Calculated properties

When diffusion of interstitial Cl in wurtzite BeO (q = -1) is calculated with RPA+ on r2SCAN's orbitals (remark: this method missed its lab check), the migration barrier (in all three dimensions) is 2.06 eV.
We ran DFT-r2SCAN on a (011) slab of AsPO$_{5}$ (space group P2$_{1}$2$_{1}$2$_{1}$, No. 19) (terminated by O over O, P and 2 O) and found that its tensile surface stress averaged over directions is -1.1 N/m.